Calculated properties

MnP-type tungsten monophosphide (at the r2SCAN equilibrium geometry, lattice constants ordered b < a < c) was studied in HSE06 hybrid DFT, where its ⟨vF⟩ equals 5.55 ×10⁵ m/s.

NiBi3 in Pnma (r2SCAN structure, axes b < a < c) was studied in r²SCAN+SOC (remark: without dispersion, so weakly bound layers or chains may lie too far apart), where its ⟨vF⟩ equals 4.29 ×10⁵ m/s.

Ga9Rh2 in Pc, #7 (at the r2SCAN equilibrium geometry, lattice constants ordered b < a < c) was studied in r²SCAN+SOC, where its ⟨vF⟩ equals 5.47 ×10⁵ m/s.

Au2CaSi2 in I4/mmm, #139 (r²SCAN geometry) was studied in r²SCAN+SOC, where its ⟨vF⟩ equals 9.56 ×10⁵ m/s.

Within LAK, AlPdLi2 in F-43m, #216 (r²SCAN geometry) is found to have a ⟨vF⟩ of 9.89 ×10⁵ m/s.

Within LAK, SnBa in Cmcm, #63 (relaxed using the r2SCAN functional, c the shortest axis and b the longest) is found to have a ⟨vF⟩ of 4.29 ×10⁵ m/s.

Within HSE06 hybrid DFT, HgCa2 in Pnma, #62 (at the r2SCAN equilibrium geometry, lattice constants ordered b < a < c) is found to have a ⟨vF⟩ of 4.91 ×10⁵ m/s.

In4Sr in I4/mmm, #139 (r²SCAN geometry) was studied in r²SCAN+SOC, where its ⟨vF⟩ equals 9.92 ×10⁵ m/s.

Within DFT (PBEsol), Rh3Te2 in Cmcm, #63 (r2SCAN-optimized geometry with lattice parameters a < c < b) is found to have a ⟨vF⟩ of 4.30 ×10⁵ m/s.

Within r²SCAN+SOC, LuPtP in P-6m2 (r2SCAN structure) (remark: the lattice has imaginary phonons at 295 K in one or more functionals) is found to have a ⟨vF⟩ of 7.10 ×10⁵ m/s.

shandite-type In2Rh3S2 (r²SCAN geometry) was studied in r²SCAN+SOC, where its ⟨vF⟩ equals 3.79 ×10⁵ m/s.

PdSbSe in P213 (r2SCAN structure) was studied in r²SCAN+SOC, where its ⟨vF⟩ equals 4.38 ×10⁵ m/s.

Within r2SCAN meta-GGA, CuMg2 in Fddd, #70 (crystal structure from r²SCAN, cell edges a, b, c in order of increasing length) is found to have a ⟨vF⟩ of 9.37 ×10⁵ m/s.

Within LAK, Ga3Rh in P42/mnm, #136 (r²SCAN geometry) is found to have a ⟨vF⟩ of 4.15 ×10⁵ m/s.

CdPd2Ca2 in Immm, #71 (crystal structure from r²SCAN, cell edges a, b, c in order of increasing length) was studied in DFT (PBEsol), where its ⟨vF⟩ equals 7.39 ×10⁵ m/s.

Within r2SCAN meta-GGA, La3Sn5 in Cmcm (r2SCAN structure, axes b < a < c) is found to have a ⟨vF⟩ of 3.35 ×10⁵ m/s.

Within r2SCAN meta-GGA, Cu3AsS4 in P-43m, #215 (r²SCAN geometry) is found to have a ⟨vF⟩ of 3.86 ×10⁵ m/s.

Within HSE06 hybrid DFT, WP2 in Cmc21 (r2SCAN structure, axes a < c < b) is found to have a ⟨vF⟩ of 4.91 ×10⁵ m/s.

Ga3Re in P42/mnm, #136 (r²SCAN geometry) was studied in r2SCAN meta-GGA, where its ⟨vF⟩ equals 2.40 ×10⁵ m/s.

Al9Co2Sr in P6/mmm, #191 (r²SCAN geometry) was studied in r2SCAN meta-GGA, where its ⟨vF⟩ equals 7.61 ×10⁵ m/s.

Within LAK, rubidium hexabromoantimonate(IV) in Fm-3m, #225 (r²SCAN geometry) (remark: without dispersion, so weakly bound layers or chains may lie too far apart) is found to have a ⟨vF⟩ of 2.80 ×10⁵ m/s.

Within DFT (PBEsol), Pd7Se2 in P21/c, #14 (at the r2SCAN equilibrium geometry, lattice constants ordered b < a < c) is found to have a ⟨vF⟩ of 2.72 ×10⁵ m/s.

Within LAK, Hg4Ni in Im-3m, #229 (r²SCAN geometry) is found to have a ⟨vF⟩ of 7.23 ×10⁵ m/s.

Within HSE06 hybrid DFT, Ni11Zr9 in I4/m, #87 (r²SCAN geometry) is found to have a ⟨vF⟩ of 3.21 ×10⁵ m/s.